| compound | space group | theory | refractive index at long wavelengths | electronic permittivity | refractive index at 589 nm | birefringence at long wavelengths | birefringence at 589 nm | Abbe number |
|---|---|---|---|---|---|---|---|---|
| trigonal RbLiTeCl6 | P312, No. 149 | r2SCAN shifted to the HSE06 gap with spin–orbit coupling | 1.92 | 3.70 | 2.03 | 0.022 | 0.031 | 11 |